Simulation summary

- ZnEt2 adsorbed on α-cristobalite SiO2(101) with 2.4 OSiMe3 and 2.4 OH per nm², non-dissociative adsorption, θ = 0.61 nm⁻²: r2SCAN+rVV10 (remark: not checked against measurements; distant slab atoms move, so it may depend on the cell's size; one of several forms of this termination) E_ad (negative values indicate attraction to the surface) -0.89 eV